{"formula": "Sr2BiNbO6", "sg": "P4/mmm", "xc": "DFT (LDA)", "remark": "doubtful: it includes the strain energy of another functional's geometry", "E_form [eV atom⁻¹]": -2.7}
{"formula": "In₂GaSb₂As", "sg": "P3m1", "xc": "PBE+D3(BJ)", "E_form [eV atom⁻¹]": -0.1}